{"formula": "SnVNb6", "sg": "No. 65", "xc": "r2SCAN", "interband ε2 (3 eV)": 19, "interband ε2 (5 eV)": 14}
{"formula": "Na2SrThBr8", "sg": "P2/m", "xc": "r2SCAN+rVV10", "nearest neighbours (Na–Br) [Å]": 2.83, "nearest neighbours (Th–Br) [Å]": 2.83, "nearest neighbours (Sr–Br) [Å]": 2.92}